When monoclinic (P21/c) HfO2 with Ba on 3.12% of the cation sites and compensating vacancies on 1.56% of the O sites (clamped to the polar phase's (111) plane at -1% biaxial strain, in its own lowest orientation, one quasi-random Hf31BaO63 cell) is calculated with GGA-PBEsol (remark: not checked against measurements), the computed VBM–CBM gap (counting any defect levels) is 3.99 eV.
We ran r2SCAN+rVV10 on polar orthorhombic (Pca21) Hf0.5Zr0.5O2 with Ga on 6.25% of the cation sites and compensating vacancies on 1.56% of the O sites ((111) film at -1% biaxial strain, one quasi-random Hf15Zr15Ga2O63 cell) (remark: not checked against measurements) and found that its computed VBM–CBM gap (counting any defect levels) is 4.09 eV.
We ran HSE06 on r2SCAN+rVV10 geometries on polar orthorhombic (Pca21) Hf0.5Zr0.5O2 with Yb on 12.5% of the cation sites and compensating vacancies on 3.12% of the O sites (stress-free, one quasi-random Hf14Zr14Yb4O62 cell, uniform polarization reversal with the polar and spacer layers swapping roles) (remark: 4f levels left out) and found that its computed VBM–CBM gap (at the transition state) is 5.26 eV.
We ran HSE on wz-ZnO:Li,B with 8.33% Li and 8.33% B as percentages of all cation sites (stress-free, one quasi-random Zn40Li4B4O48 cell) (remark: this method missed its lab check) and found that its computed VBM–CBM gap (counting any defect levels) is 2.69 eV.
When monoclinic P21/c HfO2 with 3.12% Sn substitution on the cation sublattice and 1.56% uncompensated vacancies on the O sublattice (stress-free, one quasi-random Hf31SnO63 cell) is calculated with HSE06 on r2SCAN+rVV10 geometries (remark: not checked against measurements), the computed VBM–CBM gap (counting any defect levels) is 3.75 eV.
When wurtzite AlN with Zn on 25% of the cation sites and Mo on 8.33% of the cation sites (stress-free, one quasi-random Al32Zn12Mo4N48 cell) is calculated with DFT-LDA (remark: the same calculation in HSE06 missed its lab check), the computed VBM–CBM gap (counting any defect levels) is 0.01 eV.
We ran HSE06 on r2SCAN+rVV10 geometries on a (001) superlattice of anatase TiO2 and GeO2 (2 and 2 cation planes in turn, stress-free, space group P21/m) (remark: not checked against measurements) and found that its computed VBM–CBM gap is 3.79 eV.
When a bilayer of α-In2Se3-type In2S3 (fourfold side down) in AbBcA CbBaC stacking (sites lettered from the bottom, anions in capitals) is calculated with HSE06 on r2SCAN+rVV10 geometries (remark: not checked against measurements; a layer's own planes slip at some shifts, so it may keep its form only by symmetry), the computed VBM–CBM gap is 0.43 eV.
When Hf0.5Zr0.5O2 in the polar orthorhombic Pca2_1 phase (clamped to the polar phase's (001) plane at -3% biaxial strain, in its own lowest orientation, one quasi-random Hf16Zr16O64 cell) is calculated with DFT-LDA (remark: not checked against measurements), the computed VBM–CBM gap is 3.95 eV.
We ran HSE06 on r2SCAN+rVV10 geometries on a (110) superlattice of rutile TiO2 and SnO2 (1 and 3 cation planes in turn, stress-free, space group Pm) (remark: not checked against measurements) and found that its computed VBM–CBM gap is 3.31 eV.
We ran HSE06 on r2SCAN+rVV10 geometries on perovskite BaTiO3 with 2 substitutional Y_Ba and 1 V_Ba in 8 formula units (lowest arrangement found, stress-free, space group P4mm) (remark: not checked against measurements; functionals give different forms of the perovskite cell) and found that its computed VBM–CBM gap is 3.50 eV.
When polar orthorhombic (Pca21) ZrO2 with Ca on 3.12% of the cation sites and compensating vacancies on 1.56% of the O sites ((001) film at -2% biaxial strain, one quasi-random Zr31CaO63 cell, uniform polarization reversal with oxygen crossing the cation planes, through Pbcm) is calculated with HSE06 on r2SCAN+rVV10 geometries, the computed VBM–CBM gap (at the transition state) is 4.67 eV.
We ran HSE06 on r2SCAN+rVV10 geometries on wurtzite AlN with Y on 16.7% of the cation sites ((0001) film at +1% biaxial strain, one quasi-random Al40Y8N48 cell, uniform polarization reversal through the layered hexagonal structure) and found that its computed VBM–CBM gap (at the transition state) is 3.19 eV.
When SnS-structured monolayer SnSe (at +2% strain along the zigzag axis with the other axis held, relaxed from a polar start) is calculated with HSE06 on r2SCAN+rVV10 geometries (remark: not checked against measurements), the computed VBM–CBM gap is 1.74 eV.
When Ga/Ta co-doped orthorhombic Pbcn Hf0.5Zr0.5O2 with 3.12% Ga and 3.12% Ta on the cation sites (stress-free, one quasi-random Hf15Zr15GaTaO64 cell) is calculated with r²SCAN (remark: not checked against measurements), the computed VBM–CBM gap (counting any defect levels) is 4.69 eV.
We ran HSE on tetragonal (P42/nmc) Hf0.75Zr0.25O2 with uncompensated O vacancies on 3.12% of the O sites (stress-free, one quasi-random Hf24Zr8O62 cell) (remark: not checked against measurements) and found that its computed VBM–CBM gap (counting any defect levels) is 1.75 eV.